Calculated properties

crystal & space group & case & functional & remark & result \\
\hline
cleavage of the Zr–O bond of Zr(OSiH$_3$)$_2$(OH)–OSiH$_3$, a molecular model of zirconium silicate, by HF together with H$_3$O⁺ in water & - & with 3 extra waters treated explicitly, 1 mol L⁻¹ preassembled etchant, metal first coordinates the incoming group & PBE0-D3(BJ)/SMD//B3LYP-D4 & this method missed its lab check; includes the metal's uptake of water; the metal may hold too few waters; forms with a further bridge, which can be much lower, were left out & ΔG(separated reactants → reactant complex) at 25 °C -47.7 kJ mol⁻¹; Gibbs energy of activation Δ‡G for TS1 measured from the isolated reactants (formation of the Zr-F bond, 25 °C) -8.8 kJ mol⁻¹; Gibbs free energy of the first intermediate (bond intact, new non-water ligand on the metal) relative to the separated reactants at 25 °C -14.9 kJ mol⁻¹; Gibbs energy ΔG at 25 °C of transition state 2 (2 hydrogen transfers) referenced to infinitely separated reactants -9.2 kJ mol⁻¹; Gibbs energy of the 2nd intermediate with respect to the infinitely separated reactants at 25 °C (bond retained, new group other than water coordinated to the metal) -63.3 kJ mol⁻¹; relative Gibbs energy of IM3 (bond unbroken, new non-aqua ligand on the metal center, separated reactants = 0, 25 °C) -61.2 kJ mol⁻¹ \\
cubic Y2O3 & Ia-3 & Al on Y's site next to a vacancy of O, charge +2, C1 symmetry, local vibrational mode: the 3rd highest of 3 & r²SCAN & its lab check passed, but had no case like this; the structure may be metastable in r2SCAN; may lie within the host's longitudinal optical band & harmonic vibrational wavenumber 636 1/cm \\
single rhodium atom substituted into the palladium lattice 2.3 Å beneath the (111) face & - & - & RPBE on rescaled rev-vdW-DF2 geometries & the same calculation in rev-vdW-DF2 missed its lab check on pure metals & E$_{sub}$ (Rh replacing Pd, solid Rh and Pd as references) 0.29 eV; solute segregation energy (zero at the corresponding site 4.5 Å deep, negative where this site is more stable) 0.01 eV \\
gas-phase ligand-exchange reaction MoF$_5$ + SiH$_2$I$_2$ → MoF$_4$I + SiH$_2$FI & - & - & ωB97M-V//ωB97X-D3(BJ) & not checked against measurements & molar reaction enthalpy Δ$_r$H at T = 298 K -58.2 kJ mol⁻¹; Δ$_r$G(100 °C, 1 bar) -57.9 kJ mol⁻¹; Δ$_r$G(200 °C, 1 bar) -58.3 kJ mol⁻¹; Δ$_r$G(300 °C, 1 bar) -58.8 kJ mol⁻¹; Δ$_r$G(400 °C, 1 bar) -59.2 kJ mol⁻¹ \\
2-electron reduction of aqueous [GeF(OH)$_5$]²⁻, with uptake of 2 H⁺, to [GeOF(OH)]²⁻ and 3 H$_2$O & - & - & ωB97M-V/C-PCM//B3LYP-D4 with no outer waters & the same calculation in ωB97M-V/SMD missed its lab check & E°_red (vs. SHE) -0.49 V \\
the reaction Co(EtCp)2* → Co(cyclo[C(CHCH3)CHCHCHCH])(EtCp)* + H* on Co/Si-terminated CoSi2(110) & - & - & r2SCAN+rVV10//rev-vdW-DF2 & this method puts whole depositions too far uphill & surface reaction energy ΔE, each adsorbate in its own cell -0.15 eV \\
α-Al$_2$O$_3$ & - & defect pair of fluorine on the oxygen site and nitrogen on the oxygen site, charge -1, spin 1/2, about C1 symmetry, nucleus: O with 4 Al at 1.83 to 1.95 Å, 1.88 Å from the atom with the most spin & r2SCAN on HSE06 geometries & this charge is never the stable one; in a test radical the isotropic part was over 25% off the all-electron value & ¹⁷O isotropic hyperfine coupling constant -98.1 MHz; electron–nuclear dipolar coupling constant T for ¹⁷O (A∥ = A$_{iso}$ + 2T) -5.54 MHz \\
SiH$_3$N(CH$_3$)$_2$* → SiH$_2$N(CH$_3$)$_2$* + H* on Si-terminated C54-TiSi$_2$(111) with preadsorbed CH$_3$CH(CH$_3$)O at 4.4 nm⁻² & - & 1.36 nm² of surface per periodic cell & harmonic transition-state theory on r2SCAN+rVV10//rev-vdW-DF2 & the same calculation in rev-vdW-DF2 missed its lab check on clean surfaces' barriers; the layer has a lower arrangement that the search missed; the surface itself rearranges; counts from the reactant's rearranged layer; the top may be too high, as its layer is in a higher form than the reactant's; the search may have missed a lower arrangement of the layer; may be too fast, as any rise to the separated fragments isn't counted & log10(reaction probability per collision from the gas) at 300 °C, site blocking by the layer ignored -17.1 \\
pristine (110) face of NiAl & - & ordered monolayer of the carboxylic acid C13H23F3O2 (R-COOH → RCOO* + ½ H2, R = 12,12,12-trifluorododecyl), surface density 4.33 molecules per nm², 1 in each cell & rev-vdW-DF2 & not checked against measurements & per-molecule reaction energy ΔE$_r$ (from the uncoated surface and gaseous reactant, ΔE$_r$ < 0 favorable) -2.51 eV; area-normalized reaction energy with respect to the uncoated substrate and the vapor (negative values favorable) -10.9 eV/nm²; substrate work function before coating 4.95 eV \\
wet-etch reaction in which aqueous OH⁻ breaks the Si-Si bond of silicon modeled as a Si(SiH$_3$)$_2$(OH)-SiH$_3$ cluster & - & 6 extra explicit H2O, [etchant] = 1 M, associative pathway & r2SCAN-D4/SMD//B3LYP-D4 & this method missed its lab check & Gibbs energy of activation at 25 °C taken as the largest increase from the reactants or any preceding minimum 58.0 kJ mol⁻¹; log10(k$_{Eyring}$/s⁻¹) per bond at 25 °C with 1 mol/L etchant 2.6 \\
zircon (ZrSiO$_4$) & - & defect pair of phosphorus on the silicon site and yttrium on the zirconium site, lowest-energy configuration for each charge state & HSE06 & the pair may not be bound; not checked against measurements & change in charged-state formation energy at E$_F$ = VBM, q = -2, hydrostatic ΔV/V = -1.5% 290 meV; change in charged-state formation energy at E$_F$ = VBM, q = -2, hydrostatic ΔV/V = +1.5% -301 meV; change in defect formation energy at -2% biaxial strain in the (001) plane for charge state -2, with the Fermi level at the VBM 356 meV; change in defect formation energy at +2% biaxial strain in the (001) plane for charge state -2, with the Fermi level at the VBM -368 meV; E$_{form}$(ε = -1%) − E$_{form}$(ε = 0), uniaxial σ ∥ [100], q = -2, E$_F$ = E$_V$, lowest-energy orientation 79 meV; E$_{form}$(ε = +1%) − E$_{form}$(ε = 0), uniaxial σ ∥ [100], q = -2, E$_F$ = E$_V$, lowest-energy orientation -85 meV \\
Si$_2$H$_6$* → SiH$_3$SiH$_2$* + H* on Ru(10$\bar{1}$5) with 2.4 Me-amd per nm² & - & 1.69 nm² cell, Me-amd: N,N'-dimethylacetamidinate & RPBE//rev-vdW-DF2 & an adsorbate has partly split; an adsorbed state may be short-lived; it may split as it lands & activation energy (E$_a$) relative to the adsorbed reactant state 0.06 eV \\
α-cristobalite SiO2(101) with 4.9 single silanols per nm² & - & reaction Ge-O-H* + SiH3(NiPr2) → Ge-O-SiH3* + HNiPr2 (next cycle's ligand exchange; following O-H* + GeCl4 → O-GeCl3* + HCl and then O-GeCl3* + H2O → O-GeCl2(OH)* + HCl and then O-GeCl2(OH)* + H2O → O-GeCl(OH)2* + HCl and then O-GeCl(OH)2* + H2O → O-Ge(OH)3* + HCl; the grafted Ge is bonded to one O of the surface), 1.63 nm² cell & HSE06-D3(BJ)//r2SCAN+rVV10 with a ωB97M-V cluster correction & r2SCAN+rVV10 missed its lab check on barriers; a higher saddle may lie on the way; the saddle covers only a later part of the step; the saddle covers only part of the step & E(TS) − E(adsorbed products) 0.58 eV \\
4H-SiC(0001) surface with each topmost Si atom terminated by one H & - & band of the symmetric N-C stretch of CH3 bonded to N (mixed with the rock of CH3 bonded to N; 3 modes per cell) at the reacting site after the step Si-H* + Hf(NMe2)4 → Si-Hf(NMe2)3* + HNMe2, cell covering 1.0 square nanometres & r2SCAN+rVV10 & the product may have lower forms & harmonic vibrational frequency of the band's lowest mode 963 1/cm; harmonic wave number of the uppermost mode in the band 985 1/cm; ω$_{harm}$ for an E-field along the surface normal 985 1/cm; harmonic vibrational frequency (E ∥ surface) 963 1/cm \\
ZnO & - & rhodium on the zinc site, charge +1, spin 1, about C3v symmetry, nucleus: O with 4 Zn at 1.96 to 1.98 Å, 4.97 Å from the atom with the most spin, mean of 6 alike & r2SCAN on HSE06 geometries & in a test radical the isotropic part was over 25% off the all-electron value & ¹⁷O isotropic hyperfine coupling constant -2.04 MHz; electron–nuclear dipolar coupling constant T for ¹⁷O (A∥ = A$_{iso}$ + 2T) -0.58 MHz \\
bare GaN(10-10) & - & ordered monolayer of the thiol C4H10S (R-SH → RS* + H*, R = butyl, H* on a surface anion) & r2SCAN+rVV10 on rev-vdW-DF2 geometries & this kind of calculation missed its lab check & SAM packing density with the lowest energy per adsorbate (2.43 vs 3.04 vs 4.06) 3.04 molecules/nm² \\
interstitial hydrogen in amorphous indium gallium zinc oxide (In:Ga:Zn = 2:1:1) & - & sample #7 (171 atoms), Fermi level at the CBM, relative to ½H$_2$ & HSE06 (relaxed in HSE06) & a learned potential made the glass; the activation energy is too high, to judge by measurements & sum of the lowest formation energy and the long-range migration barrier, charge +1 0.02 eV \\
solid PdCl$_2$ & Pnnm & etch reaction PdCl2(s) + 2 CF3COOH(g) → Pd(CF3COO)2(g) + 2 HCl(g) & rev-vdW-DF2//r2SCAN+rVV10 & only r2SCAN+rVV10 has a lab check's verdict & overall reaction energy, normalised to the number of atoms removed 2.36 eV \\
monoclinic HfO$_2$ & P2$_1$/c, #14 & defect pair of fluorine on the oxygen site and silicon on the hafnium site, charge 0, spin 1/2, on the O site with 3 Hf at a mean 2.08 Å, about C1 symmetry, nucleus: F with 2 Hf at 2.07 to 2.19 Å, part of the defect, 2.54 Å from the atom with the most spin & r2SCAN on HSE06 geometries & in a test radical the isotropic part was over 25% off the all-electron value & a$_{iso}$(¹⁹F) 361 MHz; anisotropic ¹⁹F hyperfine constant b (A∥ = a + 2b) 36.7 MHz \\
In at a Σ = 13 (431)[$\bar{1}$11] symmetric tilt GB in face-centred cubic Cu & - & 1 solute atom per 0.98 nm² & PBEsol & only its sign in r2SCAN was checked against measurements & Rice-Wang strengthening energy per solute atom (positive = strengthening, negative = embrittling), solute left at its as-cleaved site -0.27 eV \\
amorphous In-Zn oxide (In:Zn = 1:2) & - & In atom (bonded to 5 O; 3.27 Å from the defect) at interstitial H (charge -1; as H on metal; nearest metals Zn at 1.6 Å, In at 2.2 Å, Zn at 2.4 Å, Zn at 3.1 Å and In at 3.3 Å) & LAK on r2SCAN geometries & such values missed their lab check, which had only other elements; a learned potential made the glass; usually not the lowest form at this charge; the sign means little, as η is near 1 & ¹¹⁵In C_Q 208 MHz \\
•N≡Ga3 dangling bond with an added F, near the interface of SiO$_2$ on polar-face Al$_{0.25}$Ga$_{0.75}$N & - & 1.1 Å deep in Al$_{0.25}$Ga$_{0.75}$N, interface 2, N-face (000$\bar{1}$) Al$_{0.25}$Ga$_{0.75}$N/SiO$_2$ & HSE06 & one site in one model; the site was built around H, so may be tight; a lower structure may be missing; not checked against measurements & energy gained by moving F from an interstitial site 4.8 Å into Al$_{0.25}$Ga$_{0.75}$N to the bound site, E$_F$ at the gap centre of Al$_{0.25}$Ga$_{0.75}$N 1.11 eV \\
gas-phase ligand exchange Ni(CH2CHCH2)Cp + Al(N(CH3)2)3 → Ni(N(CH3)2)Cp + Al(CH2CHCH2)(N(CH3)2)2 & - & - & PBE0-D3(BJ) on a saddle from the learned potential OrbMol-v2 & not checked against measurements; DFT didn't confirm this saddle & zero-point-exclusive TS energy relative to the reactants at infinite separation (S = 0 path, elementary step 1 of 2) -3.8 kJ mol⁻¹ \\
Pt(CH$_3$)$_2$(CO)$_2$(g) + 2 NH$_3$(g) → Pt(s) + 2 HCN(g) + 2 CO(g) + 5 H$_2$(g) & - & - & CCSD(T) with measured sublimation enthalpies & - & heat of reaction at 298 K (ΔH) 3.81 eV \\